First-principles data

According to r2SCAN, an In atom (neighbours O at 2.06, 2.09, 2.28, 2.37 and 2.39 Å; H at 1.91 Å; nearest metal Zn at 3.15 Å; 1.91 Å from the defect) at an O vacancy holding one H (charge +1; as H on metal; the missing O was bonded to 2 In and 1 Zn; nearest metals In at 2.1 Å, In at 2.1 Å, Zn at 2.7 Å, Zn at 3.6 Å and Zn at 3.6 Å) in underdense amorphous InGaZnO₄ of density 5.53 g/cm³ (remark: not checked against measurements; a learned potential made the glass; without the cell's charged background, about 0.2 eV higher per unit of positive charge; with the core hole its sign may differ) has an In 1s XPS binding energy shift (initial-state approximation) referenced to the mean of all In sites in the defect-free film of 0.40 eV and an initial-state chemical shift of the In 1s XPS binding energy from the same atom's defect-free value of 0.54 eV.